We ran ωB97M-V//ωB97X-D3(BJ) on gaseous As(OiPr)2 (name: diisopropoxoarsenic) (remark: not checked against measurements) and found that its adiabatic ionization energy is 6.57 eV.
When Mg on an interfacial Si site (coincidence interface, Si-terminated CoSi2(111) / N-terminated WC-type TaN(0001)) (areal solute density 1/0.86 nm⁻², commensurate 7:12 surface cells, θ = 10.9°, ε(TaN) = -2.2%, -2.2%) is calculated with r2SCAN (remark: not checked against measurements; an idealized interface, with no sites tried inside the TaN; a lower structure may exist; the clean interface may be only metastable; the conductor would break within itself first; the fracture surfaces are metastable), the FS segregation energy on the TaN side of the fracture with respect to substitutional solute in bulk CoSi2 (negative favors segregation) is -2.63 eV.
When a C atom (in C5H5Mg; bonded to H, 2 C and Mg; one of 2 alike) of reacted MgCp2 (split into C5H5Mg (on N and Si) and C5H5 (on Si)) on pristine β-Si3N4(0001) (adsorbed at an areal density of 0.67/nm²) is calculated with HSE06 ΔSCF on r2SCAN+rVV10 geometries (remark: its lab check passed, but had no case like this; the surface is metastable, as it has a lower form; other products may be lower), the EB(C 1s) (adsorbate-free surface E_vac = 0, calibrated to one experimental line) is 290.30 eV.
When the gas-phase conversion of MoHF5 to MoH2F4 via protonolysis by H2 with release of HF is calculated with ωB97M-V on a saddle from the learned potential OrbMol-v2 (remark: not checked against measurements; DFT didn't confirm this saddle), the singlet TS electronic energy with respect to the isolated reactants is 89.5 kJ/mol.
When a Mg dopant on a Hf site next to a Ti dopant on a Hf site in monoclinic HfO2 (total spin moment of 0 μB in the 0 charge state and 1 μB in the -1 charge state, with a metastable structure in the 0 charge state) is calculated with HISS (remark: may be a broken-symmetry spin state; one charge is never the lowest (negative U); such values missed their lab check), the classical (Franck-Condon) emission energy for radiative electron capture at charge 0 is 4.03 eV.
When an O dopant on a P site next to an O dopant on a P site in InP (charge +1, spin 1/2, about Cs symmetry, nucleus: P with 4 In at 2.55 to 2.62 Å, 2.62 Å from the atom with the most spin, mean of 2 alike) is calculated with PBEsol on HSE06 geometries (remark: this charge is never the stable one), the spin-up minus spin-down electron count in the atom's Voronoi cell is 0.101 electrons.
When a N dopant on an O site next to an Y monovacancy in cubic Y2O3 in Ia-3, cubic (charge -1, spin 1/2, on the Y site with 6 O at a mean 2.28 Å, about C1 symmetry, nucleus: N with 1 O at 1.38 Å and 2 Y at 2.41 to 2.55 Å, part of the defect and with the most spin) is calculated with HSE06 (remark: this charge is never the stable one), the ¹⁴N principal hyperfine coupling constant (smallest in magnitude) is -3.86 MHz, the nitrogen-14 hyperfine interaction tensor eigenvalue with the middle absolute value is -7.61 MHz, the largest-magnitude principal value of the ¹⁴N hyperfine tensor is 100 MHz and the core contribution to A_iso(¹⁴N) is -35.7 MHz.
We ran r2SCAN+rVV10 on CF2 adsorbed on bare Ge(111), with adatoms and rest atoms (2×2) (coverage 0.60 per nm², intact) (remark: at best metastable, as a reacted form is lower in r2SCAN+rVV10; a bond of the surface opens) and found that its slab deformation energy is 1.16 eV, its deformation energy of the adsorbate is 0.23 eV, its interaction energy (E_int) of the distorted fragments, adsorbate and surface is -3.35 eV, its nonlocal dispersion component of E_ads is -0.13 eV, its ΔZPE_ads is 0.07 eV and its top harmonic vibrational wavenumber of the adsorbate is 1003 1/cm.